Simulation summary

α-RhBi₄ by r2SCAN+rVV10 => mean Bader basin volume V_Bader of Rh 19.6 Å³, mean Bader basin volume V_Bader of Bi 30.4 Å³
LiCa2CoH6 in Fm-3m by r2SCAN => Néel temperature TN 40 K, MFA critical temperature Tc 101 K, Curie-Weiss temperature θCW -330 K, total magnon bandwidth W_mag 40 meV
Pr₄B₄O₁₁F₂ in C2/c by r2SCAN => incompressibility 149 GPa
La₂MgSi₂ in P4/mbm by r2SCAN => elastic stiffness constant C11 92.8 GPa, elastic stiffness constant C12 43.2 GPa, elastic stiffness constant C13 49.8 GPa, elastic stiffness constant C33 123 GPa, elastic stiffness constant C44 66.8 GPa, elastic stiffness constant C66 59.1 GPa
LaRhIrGe₂ in P4/nmm, 193Ir Mössbauer spectrum by r2SCAN => isomer shift at Ir nuclei with respect to a metallic Ir absorber 0.72 mm/s
Cu₃GeO₄ in I4̄2m by r2SCAN+U => ΔHf -1.03 eV atom⁻¹
La₇Ni₁₆ in I4̄2m by r2SCAN => imaginary dielectric function ε2 (interband only) at 3 eV 18, imaginary dielectric function ε2 (interband only) at 5 eV 8.7
Y₂Cu₃Ga₆ in P6̄2m by r2SCAN => Fermi-level density of states 0.50 per eV per atom
Na₃Ag₅F₈ in R3̄m by r2SCAN => Ag 4d orbital occupancy per atom 9.9, occupied Ag 4d band centre relative to the VBM -1.85 eV, F 2p orbital occupancy per atom 5.7, occupied F 2p band centre relative to the VBM -4.29 eV
Pd₁₅PtIn₄ in P4/mmm by r2SCAN => DOS at EF with SOC 0.89 per eV per atom
Y₆Cu₂C in P2₁/c by r2SCAN => EFG tensor eigenvalue Vzz for Cu 2.08 ×10²¹ V/m², quadrupole asymmetry parameter for copper 0.42, absolute value of the nuclear quadrupole coupling constant of copper 11.1 MHz, maximum copper nuclear quadrupole resonance (NQR) frequency 5.69 MHz, EFG tensor eigenvalue Vzz for C 0.18 ×10²¹ V/m², quadrupole asymmetry parameter for carbon 0.35
MgVRuRh in F4̄3m by r2SCAN => imaginary dielectric function ε2 (interband only) at 3 eV 25, imaginary dielectric function ε2 (interband only) at 5 eV 8.1
Nb₄W₃ in Cm by r2SCAN => Fermi-level density of states 0.75 per eV per atom
MgCrCl₄ in C2/c by HSE06 => computed VBM–CBM gap 3.33 eV
K₃CrPu₃S₈ in R3̄m by r2SCAN+rVV10 => DOS at EF with SOC 0.61 per eV per atom
Y5Ir2Bi in I4/mcm by r2SCAN => net magnetization 0.022 T, spin polarisation P(EF) -4 %
MnFeSn₄ in I422 by r2SCAN => d(log moment)/d(log volume) 1.04, K 67.3 GPa
CsInNbCl6 in C2/c by r2SCAN+rVV10 => DOS effective mass md* of the conduction band 6.1 m_e, 300 K effective density of conduction-band states NC 3.7e+20 cm⁻³, gap to the next-higher conduction band in the same spin channel 0.00 eV, energy distance to the bottom of the conduction band of opposite spin 0.47 eV, hole effective mass 5.1 m_e, effective hole mass for density of states calculations 4.5 m_e
La₆RuZn₅ in Immm, 99Ru Mössbauer spectrum by r2SCAN => isomer shift at Ru nuclei with respect to a metallic Ru absorber 0.09 mm/s, quadrupole coupling eQV_zz at the Ru site 0.29 mm/s, EFG tensor eigenvalue Vzz for Ru 3.72 ×10²¹ V/m², quadrupole asymmetry parameter for ruthenium 0.56
FeNi₉Ga₂ in P4/mmm by r2SCAN => reflectivity for light of wavelength 450 nm 64 %, reflectivity for light of wavelength 550 nm 69 %, reflectivity for light of wavelength 633 nm 70 %, reflectivity for light of wavelength 650 nm 69 %
Co3Ti(PO4)4 in Pm by r2SCAN+U => energy above the ground-state hull 47 meV/atom, D_calc 3.68 g/cm^3
EuIrGa₂ in Cmcm, 151Eu Mössbauer spectrum by r2SCAN => isomeric shift of Eu referred to EuF₃ -7.0 mm/s, quadrupole coupling eQV_zz at the Eu site -17.74 mm/s, EFG tensor eigenvalue Vzz for Eu -14.1 ×10²¹ V/m², quadrupole asymmetry parameter for europium 0.79
C15 LuRh2 in Fd-3m by r2SCAN => Fermi-level density of states 0.51 per eV per atom
Co₂ZnAl₃ in P4/mmm by r2SCAN => free-carrier plasma frequency 3.87 eV, √⟨v_F²⟩ 5.79 ×10⁵ m/s, ρ·λ 20.3 ×10⁻¹⁶ Ω m², ħω_p,min 2.08 eV, Drude plasma energy (maximum over directions) 4.50 eV, resistivity–mean free path product along the best axis 15.5 ×10⁻¹⁶ Ω m²